Q: What does r²SCAN+D4 give for the neutral Sb vacancy in rhombohedral BiSbTe3 (R3m, no. 160) (35-site supercell, all Δμ = 0 relative to the elemental phases) (remark: doubtful: it includes the strain energy of another functional's geometry)?
A: The formation enthalpy is 1.49 eV.

Q: What does r²SCAN give for the neutral Ru vacancy (next to 8 Ru and 6 Si) in orthorhombic Ru5Si3 (Pbam, no. 55) (in the silicon-rich limit, using a cell of 32 atoms)?
A: The formation enthalpy is 1.33 eV.